DFT results

1. WMoTeSSe2 (space group Pm, no. 6): revTPSS (remark: doubtful: it includes the strain energy of another functional's geometry) ΔE_mix vs. Pm WMoS2Se2 and Pm WMoTe2Se2 10.23 meV/atom